Calculated properties

formula; space group; case; theory; magnetic moment [μB/atom]
Sr2V6O13; Cm, No. 8; -; PBE+U; 0.38
Rb4Fe3O6; C2/m; -; PBE+U; 0.00
Fe5Co3Ni2; Cmmm; -; PW91; 1.81
Co3Pd; P-6m2; -; revPBE; 1.35
Sr2RuSnO6; P4/mcc, No. 124; -; HSE06; 0.20
cubic strontium chromite; -; -; r2SCAN+rVV10; 0.00
Fe3Co5; Pmm2, No. 25; +0.75% [001] uniaxial strain; PBE; 2.10
MoVS2Se2; P-6m2, No. 187; +1.5% biaxial strain parallel to (0001), zero out-of-plane strain; LDA; 0.10
CoCu; P63/mmc, No. 194; -; WC; 0.78
ilmenite-type manganese metagermanate; R-3, No. 148; -3.6% [0001] uniaxial strain; HSE06; 0.00
ordered ReS1.5Te0.5; P3m1, No. 156; -; PBE+D3(BJ); 0.07
CrTiN2; P4/mmm, No. 123; +3.6% [001] uniaxial strain; PBE; 0.61